DFT results

- monoclinic lithium silver fluoride LiAgF2 in Cm, [100] axis strained uniaxially by -0.8%: DFT-PBEsol longest F bond length in the first coordination shell 2.068 Å, mean lateral strain ε_lat 0.363 %